Calculations on Nb on W's site beside F on Se's site in free-standing monolayer 2H-WSe2 with rev-vdW-DF2 yield a charge state with the lowest formation energy at midgap E_F of 0.00 e.

Calculations on an adsorbed chlorine atom on freestanding single-layer WS2 (2H phase) under a biaxial tensile strain of 4% with DFT-HSE06 (remark: a charge is only barely stable) yield a charge state with the lowest formation energy at midgap E_F of 0.00 e, a maximum stable charge state of 1 e and a lowest stable charge state of -1 e.

Calculations on S-site Sc in free-standing 2H-MoS2 single layer with dielectric-dependent range-separated hybrid r²SCAN yield a charge state with the lowest formation energy at midgap E_F of 0.00 e, a maximum stable charge state of 1 e and a lowest stable charge state of -1 e.

With DFT-HSE06, we obtain for the Ni_Pt–V_Se complex in free-standing monolayer 1T-PtSe2 a charge state with the lowest formation energy at midgap E_F of 0.00 e, a maximum stable charge state of 1 e and a lowest stable charge state of -1 e.